First-principles data

PBE0-D3(BJ) predicts that the gas-phase reaction B(NH2)(NMe2)2 → B(NMe2)2 + NH2 has a r(B-N), leaving ligand, reactant geometry of 1.427 angstrom, a total Wiberg-Mayer bond index to the leaving ligand of 1.17, a relaxed bond stiffness (inverse compliance) of the bond being cleaved of 550 N/m, a total Bader charge of the departing ligand in the reactant complex of -0.75 e and an electronic dissociation energy to unrelaxed fragments of 537 kJ mol⁻¹.